isolated Na⁰–Fe⁰ atom pair, screened-to-unscreened ratio of the internuclear potential, for the lowest state found; scalar-relativistic r2SCAN (remark: not checked against measurements); screening function at r = 1 Å: 0.0125; screening function at r = 1.1 Å: 0.00871; screening function at r = 1.2 Å: 0.00606; screening function at r = 1.3 Å: 0.00432; screening function at r = 1.4 Å: 0.00305; screening function at r = 1.5 Å: 0.00213
isolated Li⁰–Pb⁰ atom pair, screened-to-unscreened ratio of the internuclear potential, for the lowest state found; scalar-relativistic r2SCAN (remark: not checked against measurements; lacks spin-orbit coupling, which matters here); screening function at r = 1.3 Å: 0.00481; screening function at r = 1.4 Å: 0.00359; screening function at r = 1.5 Å: 0.00257; screening function at r = 1.6 Å: 0.00175; screening function at r = 1.8 Å: 0.000549; screening function at r = 2 Å: -0.000223